First-principles data

- Cs2NiH4 (I4/mmm): MS0 mean electron mass 0.58 electron masses
- PbGe<sub>2</sub>Br<sub>6</sub> (C2/m), 2D sheet, 3L: r²SCAN (remark: doubtful) hole mass (harmonic mean over directions) 1.337 m_e
- K<sub>4</sub>Li<sub>3</sub>AgSe<sub>4</sub> (I-42m): LDA volume 22.8 Å³ per atom
- PtPdSn<sub>4</sub> (P4/mmm), neutral Pd self-interstitial (Pd<sub>i</sub>), 24-atom simulation cell: HSE density of states within about 0.4 eV of the Fermi level 0.335 states/eV per atom
- SrAg<sub>4</sub>Ge<sub>2</sub> (P2/m): HSE density of states within about 0.4 eV of the Fermi level 0.281 states/eV per atom
- Pt<sub>4</sub>S<sub>3</sub>Se<sub>5</sub> (Pm), 2D sheet, 2L: HSE12s (remark: doubtful) ionization potential 5.66 eV
- Mn2CoO6 (C2/m), sheet, 2 layers: r2SCAN+D3(BJ) (remark: not the ground state) cleavage energy 0.32 J/m²
- Sc<sub>6</sub>As<sub>2</sub>S (C2/m): optB88-vdW energy of formation -1.19 eV per atom
- Cr23C6 (Fm-3m), B substituting for C, 1 in 6: SCAN density of states within about 0.4 eV of the Fermi level 0.775 states/eV per atom
- Ti<sub>3</sub>Au<sub>4</sub> (I4/mmm): PET-OMat-S (machine-learned potential) volume 17.1 Å³ per atom
- LaRu<sub>2</sub>NiGa<sub>4</sub> (R-3m): SevenNet-l3i5 (machine-learned potential) bulk modulus 123 GPa
- Zr<sub>6</sub>RuTe<sub>2</sub> (P31m), Br-on-Te substitution (Br<sub>Te</sub>), site fraction 1/6: PET-OMat-S (machine-learned potential) substitution energy 1.33 eV
- Hf<sub>8</sub>C<sub>4</sub>N (R-3m): r2SCAN+SOC density of states within about 0.4 eV of the Fermi level 0.343 states/eV per atom
- (100)-oriented Hf<sub>2</sub>Ni<sub>2</sub>Ga surface (P4/mbm), 10.3-Å-thick slab: HSE density of states within about 0.2 eV of the Fermi level 0.615 states/eV per atom
- NiV<sub>2</sub>S<sub>4</sub> (C2/m): LDA density of states within about 0.2 eV of the Fermi level 0.762 states/eV per atom
- rock-salt ScN (Fm-3m), Hf substituting for Sc, 12.5% Hf: r²SCAN lattice constant a 4.506 Å, mean distance from the doped site to its 6 nearest neighbours 2.224 Å, change in volume per atom -0.255 %
- Y<sub>3</sub>LuN<sub>2</sub>Bi<sub>2</sub> (Imma): r²SCAN mean distance from Lu to its nearest neighbour 2.152 Å
- Bi<sub>2</sub>PoSe<sub>2</sub> (R3m), 2D sheet, 2L: PET-MAD-S 1.6+D3(BJ) (machine-learned potential) cleavage energy 0.46 J/m²
- In<sub>2</sub>AlGa<sub>2</sub>As<sub>4</sub>Bi (C222<sub>1</sub>): r²SCAN energy of formation -0.32 eV per atom
- Zr<sub>3</sub>TiN (R-3m), Fe-on-Ti substitution (Fe<sub>Ti</sub>), site fraction 1/7: r²SCAN (remark: doubtful: the cells may be in different spin or electronic states, so their differences needn't come from the stated change) density of states within about 0.4 eV of the Fermi level 0.808 states/eV per atom, net spin moment of the cell 7.88 μB
- V<sub>2</sub>AlC, (11-20)-oriented film, around 7 Å in thickness, indices relative to the ordered structure's axes: GGA-PBEsol work function 3.75 eV
- ZrTa5Mo6 (C2/m), neutral Zr-on-Mo antisite (14-fold site), 24-atom cell: optB88-vdW density of states within about 0.4 eV of the Fermi level 0.905 states/eV per atom
- K<sub>2</sub>FeRuO<sub>6</sub> (R3m): GGA-PBEsol volume 13.4 Å³ per atom
- CaPt<sub>2</sub>GaSi (Cmme), Zn-on-Pt substitution (Zn<sub>Pt</sub>) (5-fold site), site fraction 1/12: r2SCAN-L (remark: doubtful: it includes the strain energy of another functional's geometry) substitution energy 1.48 eV
- chalcopyrite ZnSnAs2 (I-42d): HSE12 theoretical widest gap near the Fermi level 1.040 eV, theoretical gap between filled and empty levels 1.040 eV [expt.: band gap 0.73 eV (chalcopyrite, at Γ)]
- ZnNbF<sub>6</sub> (P312): r²SCAN density of states within about 0.4 eV of the Fermi level 0.968 states/eV per atom
- CaS<sub>2</sub>C<sub>2</sub>O<sub>6</sub>F<sub>6</sub> (R-3), 2D sheet, 1 ML: LDA energy of formation -1.99 eV per atom
- SrZn2 (P6/mmm), (11-20) surface, 11.1 Å film: MVS work function 3.03 eV
- Zr2Sn3Se10 (C2/m), neutral Sn vacancy (site 2 of 2), 30-atom cell, from the pure elements: vdW-DF-C09 (remark: doubtful: it includes the strain energy of another functional's geometry) defect formation energy 3.04 eV
- Hf<sub>3</sub>TiBi<sub>2</sub>P<sub>2</sub> (P3m1): HSE (remark: doubtful: it includes the strain energy of another functional's geometry) energy of formation -0.92 eV per atom
- Ba<sub>3</sub>CaFe<sub>2</sub>O<sub>9</sub> (P-3m1), Ni-on-Fe substitution (Ni<sub>Fe</sub>), site fraction 1/6: GGA-PBEsol net spin moment of the cell 4 μB, largest spin moment on one atom 2.132 μB
- Ba3Ag2Sn2 (C2/m), (010) surface, 4.9 Å film: HSE (remark: doubtful: it includes the strain energy of another functional's geometry) surface energy 0.56 J/m²